Computed values

Task: estimate the r2SCAN+rVV10 result for S3Sn2Te3Zr (space group P3m1) (under uniaxial strain of +0.8% in the [11-20] direction).
Answer: mean transverse strain -0.218 %

Task: estimate the DFT-PBEsol result for AlRhU (space group P-62m) (under uniaxial strain of +1.5% in the [0001] direction).
Answer: mean transverse strain -0.658 %

Q: What does DFT-r2SCAN give for MgPb3S2SeTe (space group I4mm) (under uniaxial strain of +0.8% in the [110] direction)?
A: The mean transverse strain is -0.267 %.

Q: What does DFT-r2SCAN give for Ti3NiS6 (space group R-3) (-1.5% uniaxial strain along [1-100])?
A: The mean transverse strain is 0.318 %.

Task: estimate the DFT-r2SCAN result for F6PtTl2 (space group P-3m1) (under uniaxial strain of -3% in the [1-100] direction).
Answer: mean transverse strain 1.221 %

Q: What does DFT-r2SCAN give for NbVO5 (space group P4/nmm) (+1% uniaxial strain along [001])?
A: The mean transverse strain is -0.184 %.

Task: estimate the DFT-r2SCAN result for BGa4In3Sb8 (space group P3m1) (under uniaxial strain of +1.2% in the [11-20] direction).
Answer: mean transverse strain -0.309 %

Task: estimate the DFT-r2SCAN result for Sr2Au2PAs (space group P-6m2) (+2.4% uniaxial strain along [11-20]).
Answer: mean transverse strain -0.620 %

Task: estimate the DFT-HSE06 result for O2Pb2Se2Zr (space group I4/mmm) (under uniaxial strain of +3% in the [110] direction).
Answer: mean transverse strain -0.672 %

Q: What does DFT-r2SCAN give for GeHf2 (space group I4/mcm) (under uniaxial strain of +1.5% in the [001] direction)?
A: The mean transverse strain is -0.309 %.

Task: estimate the DFT-PBEsol result for CaCu5-type Co5Y (under uniaxial strain of +1% in the [11-20] direction).
Answer: mean transverse strain -0.310 %

Q: What does HSE06+D3 give for HS2V (space group R3m) (under uniaxial strain of +1% in the [1-100] direction)?
A: The mean transverse strain is -0.218 %.

Task: estimate the DFT-HSE06 result for chalcopyrite AgAlSe2 (under uniaxial strain of +1.6% in the [110] direction).
Answer: mean transverse strain -0.534 %

Q: What does DFT-r2SCAN give for Hf2CoCu3Al2 (space group P3m1) (-0.8% uniaxial strain along [11-20])?
A: The mean transverse strain is 0.223 %.

Q: What does DFT-PBEsol give for In4Ti7 (space group R-3m) (under uniaxial strain of +1% in the [0001] direction)?
A: The mean transverse strain is -0.222 %.

Q: What does DFT-HSE06 give for MgCd4S3Te2 (space group R3m) (-3% uniaxial strain along [0001])?
A: The mean transverse strain is 0.902 %.

Task: estimate the DFT-r2SCAN result for HfO (space group P-62m) (under uniaxial strain of -1% in the [11-20] direction).
Answer: mean transverse strain 0.236 %

Q: What does DFT-PBEsol give for CoTi2 (space group I4/mmm) (under uniaxial strain of +1.2% in the [110] direction)?
A: The mean transverse strain is -0.383 %.

Task: estimate the DFT-r2SCAN result for O4TiV (space group I41md) (under uniaxial strain of +2% in the [100] direction) (remark: doubtful: the reference from which the result counts may be unsound).
Answer: mean transverse strain -0.321 %

Q: What does DFT-PBEsol give for Al3FeRu4 (space group P4/mmm) (under uniaxial strain of -1.5% in the [001] direction)?
A: The mean transverse strain is 0.491 %.

Q: What does DFT-r2SCAN give for tetragonal RuTa (under uniaxial strain of -1.5% in the [001] direction)?
A: The mean transverse strain is 0.519 %.

Q: What does DFT-r2SCAN give for hexagonal FeGe (under uniaxial strain of -3% in the [0001] direction)?
A: The mean transverse strain is 0.448 %.

Task: estimate the DFT-PBEsol result for Al6OsReU4 (space group P-3m1) (under uniaxial strain of +1.5% in the [0001] direction).
Answer: mean transverse strain -0.453 %

Task: estimate the DFT-r2SCAN result for Si2Ti2Zr (space group P4/mbm) (under uniaxial strain of -3% in the [001] direction).
Answer: mean transverse strain 0.702 %